DFT results

Within r2SCAN+U, Ba3LaFe2O9 (P-3m1) is found to have a mean Ba Bader volume of 22.0 Å³, a mean La Bader volume of 16.7 Å³, a mean Fe Bader volume of 6.9 Å³ and a mean O Bader volume of 12.9 Å³.
HfNiCu (Cmcm) was studied in DFT-r2SCAN, where its mean Hf Bader volume equals 13.8 Å³, its mean Ni Bader volume equals 15.7 Å³ and its mean Cu Bader volume equals 13.6 Å³.
Within DFT-r2SCAN, TaMnAl (Imma) is found to have a mean Ta Bader volume of 17.9 Å³, a mean Mn Bader volume of 17.4 Å³ and a mean Al Bader volume of 9.6 Å³.
Within DFT-r2SCAN, Hf5Si3 (P63/mcm) is found to have a mean Hf Bader volume of 15.9 Å³ and a mean Si Bader volume of 22.5 Å³.
Within DFT-r2SCAN, NiPd4Cu (P4/mmm) is found to have a mean Ni Bader volume of 10.5 Å³, a mean Pd Bader volume of 15.2 Å³ and a mean Cu Bader volume of 11.0 Å³.
YCrIrO6 (P-31c) was studied in r2SCAN+U, where its mean Y Bader volume equals 12.8 Å³, its mean Cr Bader volume equals 7.3 Å³, its mean Ir Bader volume equals 10.7 Å³ and its mean O Bader volume equals 12.9 Å³.
Sr2Pd5P2 (P4/mmm) was studied in DFT-r2SCAN, where its mean Sr Bader volume equals 15.8 Å³, its mean Pd Bader volume equals 19.3 Å³ and its mean P Bader volume equals 16.7 Å³.
RbY2AgTe4 (Cmcm) was studied in r2SCAN+rVV10, where its mean Rb Bader volume equals 27.2 Å³, its mean Ag Bader volume equals 22.4 Å³, its mean Y Bader volume equals 16.9 Å³ and its mean Te Bader volume equals 44.9 Å³.
Sc2HfN3 (P-3m1) was studied in DFT-r2SCAN, where its mean Sc Bader volume equals 8.8 Å³, its mean Hf Bader volume equals 10.8 Å³ and its mean N Bader volume equals 13.4 Å³.
Within DFT-r2SCAN, TbPt2Ge2 (P4/nmm) is found to have a mean Tb Bader volume of 17.1 Å³, a mean Pt Bader volume of 22.5 Å³ and a mean Ge Bader volume of 15.0 Å³.
Within r2SCAN+U+rVV10, ZnCo2Cl6 (C2/c) is found to have a mean Zn Bader volume of 12.3 Å³, a mean Co Bader volume of 12.6 Å³ and a mean Cl Bader volume of 30.5 Å³.
Within DFT-r2SCAN, Ti3CAs (Cmcm) is found to have a mean Ti Bader volume of 10.6 Å³, a mean C Bader volume of 13.7 Å³ and a mean As Bader volume of 22.9 Å³.
Within DFT-r2SCAN, ZrInSn2 (P4/mmm) is found to have a mean Zr Bader volume of 17.4 Å³, a mean In Bader volume of 23.0 Å³ and a mean Sn Bader volume of 27.2 Å³.
TaSe (R-3m) was studied in r2SCAN+rVV10, where its mean Ta Bader volume equals 17.0 Å³ and its mean Se Bader volume equals 25.0 Å³.
Within DFT-r2SCAN, NdAuPb (P63/mmc) is found to have a mean Nd Bader volume of 21.8 Å³, a mean Au Bader volume of 27.9 Å³ and a mean Pb Bader volume of 29.4 Å³.
CaSc4Ir5 (P4/mmm) was studied in DFT-r2SCAN, where its mean Ca Bader volume equals 12.0 Å³, its mean Sc Bader volume equals 9.4 Å³ and its mean Ir Bader volume equals 24.3 Å³.
Within DFT-r2SCAN, RhZn2Al6 (P-62m) is found to have a mean Rh Bader volume of 30.5 Å³, a mean Zn Bader volume of 22.1 Å³ and a mean Al Bader volume of 10.4 Å³.
Sr2MgGa (P4/mmm) was studied in DFT-r2SCAN, where its mean Sr Bader volume equals 23.1 Å³, its mean Mg Bader volume equals 43.3 Å³ and its mean Ga Bader volume equals 41.3 Å³.
YAg5Ga7 (Imm2) was studied in DFT-r2SCAN, where its mean Y Bader volume equals 17.3 Å³, its mean Ag Bader volume equals 18.5 Å³ and its mean Ga Bader volume equals 17.7 Å³.
NaScAs2O7 (C2) was studied in DFT-r2SCAN, where its mean Na Bader volume equals 8.5 Å³, its mean Sc Bader volume equals 8.5 Å³, its mean As Bader volume equals 7.5 Å³ and its mean O Bader volume equals 15.9 Å³.
elpasolite Cs2NaScBr6 (Fm-3m) was studied in r2SCAN+rVV10, where its mean Cs Bader volume equals 38.9 Å³, its mean Na Bader volume equals 8.9 Å³, its mean Sc Bader volume equals 10.2 Å³ and its mean Br Bader volume equals 39.0 Å³.
Within r2SCAN+U, Mn3Cr2V(PO4)6 (P1) is found to have a mean Mn Bader volume of 8.4 Å³, a mean Cr Bader volume of 8.8 Å³, a mean V Bader volume of 6.9 Å³, a mean P Bader volume of 2.8 Å³ and a mean O Bader volume of 14.7 Å³.
Sr6Au5 (Immm) was studied in DFT-r2SCAN, where its mean Sr Bader volume equals 21.5 Å³ and its mean Au Bader volume equals 40.5 Å³.
Within DFT-r2SCAN, Ca3Au3Sn2 (Cmcm) is found to have a mean Ca Bader volume of 15.0 Å³, a mean Au Bader volume of 32.7 Å³ and a mean Sn Bader volume of 27.8 Å³.